Calculated properties

crystal	symmetry	system	functional	remark	result
hexagonal lanthanum oxide	-	H-Hf pair (H_{i}–Hf_{La}), charge 0, on the O site with 4 La at 2.37 to 2.45 Å, atom: Hf with 6 O at 2.09 to 2.18 Å, part of the defect	HSE06 ΔSCF on r2SCAN geometries	such values missed their lab check, which had only other elements; the frozen core may make Hf's shifts 10 to 20% too large	ΔEB(Hf 4f) relative to Hf_La (q = +1) -0.13 eV
HfO2/GaN(0001) stack	-	Hf atom (bonded to 4 O at 2.04 to 2.15 Å and 2 N at 2.37 to 2.41 Å; 3.1 Å from the defect's centre; 0.9 Å into the amorphous HfO2 from the interface at the N face (000-1) of GaN) at an N dangling bond (backed by three Ga) (charge 0; spin moment 1 μB; 1.2 Å into the GaN from the interface at the N face (000-1) of GaN) in a stack	r2SCAN ΔSCF on HSE06 geometries	atoms' shifts narrowly missed their lab check; one small model of the interface; the mean of any spin-split line; the frozen core made Hf's shifts 21% too large in test molecules	change in the same atom's Hf 4f binding energy on introducing the defect -0.03 eV
a-HfO2/1L-WS2 heterostructure	-	Hf atom (bonded to 5 O at 2.07 to 2.17 Å and 1 Hf at 3.42 Å; 1.9 Å from the defect's centre; 5.0 Å into the amorphous HfO2 from the interface) at an O vacancy (charge 0; 3.2 Å into the amorphous HfO2 from the interface) in a stack	PBEsol ΔSCF on HSE06+D3(BJ) geometries	atoms' shifts narrowly missed their lab check; one small model of the interface; the frozen core made Hf's shifts 21% too large in test molecules	EB − ⟨EB⟩ for Hf 4f (average taken inside the amorphous HfO2 without the defect) -0.41 eV; initial-state term of the Hf 4f XPS chemical shift, measured from the mean peak position within the amorphous HfO2 layer of the model without the defect 0.06 eV; ΔBE(Hf 4f), final-state component, w.r.t. avg. BE inside defect-free a-HfO2 -0.47 eV
monoclinic hafnium oxide	P21/c	La-C pair (La_{Hf}–C_{O}), charge +3, on the O site with 3 Hf at 2.04 to 2.14 Å, atom: Hf with 6 O at 2.07 to 2.22 Å and 1 C at 2.38 Å, 2.2 Å from the defect	PBEsol ΔSCF on r2SCAN geometries	such values missed their lab check, which had only other elements; the frozen core may make Hf's shifts 10 to 20% too large	ΔEB(Hf 4f) relative to the perfect crystal 0.49 eV
a-HfO2/a-In2O3 stack	-	Hf atom (bonded to 6 O at 1.96 to 2.33 Å; 2.3 Å from the defect's centre; 0.6 Å into the amorphous HfO2 from the interface) at an O vacancy (charge 0; 1.3 Å into the amorphous In2O3 from the interface) in a stack	PBEsol ΔSCF on HSE06 geometries	atoms' shifts narrowly missed their lab check; one small model of the interface; the frozen core made Hf's shifts 21% too large in test molecules	EB − ⟨EB⟩ for Hf 4f (average taken inside the amorphous HfO2 without the defect) -0.31 eV; initial-state term of the Hf 4f XPS chemical shift, measured from the mean peak position within the amorphous HfO2 layer of the model without the defect -0.03 eV; ΔBE(Hf 4f), final-state component, w.r.t. avg. BE inside defect-free a-HfO2 -0.28 eV
HfZrO4	Pc	La on Hf's site next to Y on Zr's site, polar orthorhombic phase, Hf and Zr in alternate (001) planes, charge 0, atom: Hf with 8 O at 1.99 to 2.64 Å, 3.4 Å from the defect	PBEsol ΔSCF on r2SCAN geometries	such values missed their lab check, which had only other elements; the frozen core may make Hf's shifts 10 to 20% too large	ΔEB(Hf 4f) relative to the perfect crystal -0.02 eV
monoclinic HfO2(001)/amorphous SiO2 stack	-	Hf atom (bonded to 6 O at 2.05 to 2.30 Å; 2.1 Å from the defect's centre; 4.1 Å into the monoclinic HfO2 from the interface) at an O vacancy (charge 0; 5.9 Å into the monoclinic HfO2 from the interface) in a stack	HSE06 ΔSCF	atoms' shifts narrowly missed their lab check; one small model of the interface; the frozen core made Hf's shifts 21% too large in test molecules	Hf 4f binding energy shift with respect to the average peak position within the monoclinic HfO2 without the defect -0.77 eV
a-HfO2/a-InGaZn4O7 stack	-	Hf atom (bonded to 6 O at 2.01 to 2.24 Å; 2.5 Å from the defect's centre; 4.3 Å into the amorphous HfO2 from the interface) at an O vacancy (charge +2; 3.1 Å into the amorphous HfO2 from the interface) in a stack	r2SCAN ΔSCF on HSE06 geometries	atoms' shifts narrowly missed their lab check; one small model of the interface; includes a wider rearrangement of the stack; the frozen core made Hf's shifts 21% too large in test molecules	EB − ⟨EB⟩ for Hf 4f (average taken inside the amorphous HfO2 without the defect) 0.48 eV
Hf0.5Zr0.5O2 (orthorhombic, (100) orientation) on SiO2 (amorphous)	-	Hf atom (bonded to 1 N at 2.00 Å and 5 O at 2.00 to 2.31 Å; bonded to the added N; 0.6 Å into the orthorhombic Hf0.5Zr0.5O2 from the interface) at an O vacancy with added N (charge -1; 0.8 Å into the orthorhombic Hf0.5Zr0.5O2 from the interface) in a stack	PBEsol ΔSCF on HSE06 geometries	atoms' shifts narrowly missed their lab check; one small model of the interface; the alloy is an ordered stand-in; the frozen core made Hf's shifts 21% too large in test molecules	change in the same atom's Hf 4f binding energy on introducing the defect -0.89 eV; Hf 4f chemical shift due to initial-state effects, relative to the same atom in the defect-free system -0.71 eV; final-state relaxation contribution to the Hf 4f BE shift vs. the same atom with no defect -0.18 eV